- C at the asymmetric 33.6° grain boundary (-2 -13 5)/(-3 -3 2) (Σ33) in bcc Mo, putative ground state, 1.43 solutes/nm²: LAK + Landauer transport (remark: the same calculation in r2SCAN missed its lab check on pure metals' clean boundaries) ΔγGB (specific resistance change from the clean GB) 0.049 fΩ m², area-normalized resistance 0.936 fΩ m², mean electron reflectance with the (2̄ 1̄3 5) grain as the incident side 52.6 %, mean electron reflectance with the (3̄ 3̄ 2) grain as the incident side 52.1 %, area-normalised Landauer conductance, G/A 0.5592 ×10¹⁵ S/m²
- interstitial C impurity at an asymmetric Σ27 grain boundary in fcc Cu, (1 4̄ 1)/(1̄1 4̄ 5), misorientation 35.4°, site ranked 59 of 65 by stability with a machine-learned interatomic potential (1 = most stable), 1.23 solute atoms/nm²: PBEsol + Landauer transport (remark: the same calculation in r2SCAN missed its lab check on pure metals' clean boundaries) ΔγGB (specific resistance change from the clean GB) 0.148 fΩ m², area-normalized resistance 0.316 fΩ m², mean electron reflection probability 26.3 %, area-normalised Landauer conductance, G/A 0.8348 ×10¹⁵ S/m²
- Σ3 (112) symmetric tilt grain boundary about the [11̄0] axis in CsCl-type RuAl, with Si substituting for Ru, GB solute coverage = 1.15 atoms nm⁻²: LAK + Landauer transport (remark: the same calculation in r2SCAN missed its lab check on pure metals' clean boundaries; may not be converged) ΔγGB (specific resistance change from the clean GB) 0.228 fΩ m², area-normalized resistance 0.925 fΩ m², mean electron reflection probability 55.8 %, area-normalised Landauer conductance, G/A 0.6032 ×10¹⁵ S/m²
- interstitial H at the Σ3 (112)[1-10] symmetric tilt grain boundary in L12 Al3Sc, GB solute coverage = 0.61 atoms nm⁻²: r2SCAN + Landauer transport (remark: this method missed its lab check on pure metals' clean boundaries; may not be converged) ΔγGB (specific resistance change from the clean GB) 0.020 fΩ m², area-normalized resistance 1.80 fΩ m², mean electron reflection probability 50.2 %, area-normalised Landauer conductance, G/A 0.2796 ×10¹⁵ S/m²
- fcc Rh Σ5(001) twist GB with O solute, on Rh sites, solute coverage 2.77 atoms/nm²: r2SCAN + Landauer transport (remark: this method missed its lab check on pure metals' clean boundaries; the solute changed the boundary's structure; may not be converged) ΔγGB (specific resistance change from the clean GB) 0.105 fΩ m², area-normalized resistance 0.504 fΩ m², mean electron reflection probability 54.5 %, area-normalised Landauer conductance, G/A 1.083 ×10¹⁵ S/m²
- Ni-doped (101̄2)[12̄10] symmetric tilt grain boundary in hcp Ru, on Ru sites, solute coverage 2.92 atoms/nm²: PBEsol + Landauer transport (remark: the same calculation in r2SCAN missed its lab check on pure metals' clean boundaries; may not be converged) ΔγGB (specific resistance change from the clean GB) -0.038 fΩ m², area-normalized resistance 0.506 fΩ m², mean electron reflection probability 46.7 %, area-normalised Landauer conductance, G/A 0.9218 ×10¹⁵ S/m²
- Ta substituting for Cu at the (101)[010] symmetric tilt grain boundary in θ-CuAl₂, GB solute coverage = 1.08 atoms nm⁻²: LAK + Landauer transport (remark: the same calculation in r2SCAN missed its lab check on pure metals' clean boundaries; a lower structure of the clean boundary exists; may not be converged) ΔγGB (specific resistance change from the clean GB) 0.249 fΩ m², area-normalized resistance 0.926 fΩ m², mean electron reflection probability 47.0 %, area-normalised Landauer conductance, G/A 0.5077 ×10¹⁵ S/m²
- Cl at the Σ3(112)[11̄0] symmetric tilt GB in fcc Ir, on Ir sites, solute coverage 1.38 atoms/nm²: PBEsol + spin-orbit coupling + Landauer transport (remark: the same calculation in r2SCAN missed its lab check on pure metals' clean boundaries; may not be converged) ΔγGB (specific resistance change from the clean GB) 0.054 fΩ m², area-normalized resistance 0.656 fΩ m², mean electron reflection probability 55.5 %, area-normalised Landauer conductance, G/A 0.8463 ×10¹⁵ S/m²